Computed values

gaseous CF3CHO was studied in PBE0-D3(BJ), where its distance between bonded C and O atoms equals 1.19 angstrom, its distance between bonded C and H atoms equals 1.11 angstrom, its C-C distance equals 1.54 Å, its shortest C-F distance equals 1.320 angstrom and its largest C-F bond distance equals 1.34 angstrom.

gaseous C(OH)2⁺ (doublet, cation of: dihydroxocarbon) was studied in ωB97X-D3(BJ), where its centre-to-ligand C–O distance equals 1.249 angstrom and its ∠O–C–O equals 123 deg.

Within ωB97X-D3(BJ), the reactant complex of the gas-phase reaction CH3C(O)OH + Si(OCH3)(OSiH3)3 → Si(OH)(OSiH3)3 + CH3OC(CH3)O (singlet; second reactant: a molecular model of a methoxy group; surface modeled: silica) is found to have a distance between the C and O atoms that become bonded in the reaction of 3.61 angstrom and a Mayer bond order of the new C–O bond made by the reaction of 0.00.

Within ωB97X-D3(BJ), the gas-phase oxygen atom transfer reaction WO3 + CO → WO2 + CO2 is found to have a C-O distance (new bond, second product) of 1.16 angstrom, a Mayer's bond order for the new carbon-oxygen bond in the second-listed product of 2.11 and a Hirshfeld charge of the carbon atom in the second product of 0.35 e.

gaseous ClCO⁺ (singlet, cation of: chloroformyl radical) was studied in ωB97X-D3(BJ), where its internuclear separation R(C–O) equals 1.118 angstrom, its internuclear separation R(C–Cl) equals 1.566 angstrom and its angle between the C–Cl and C–O bonds equals 180 deg.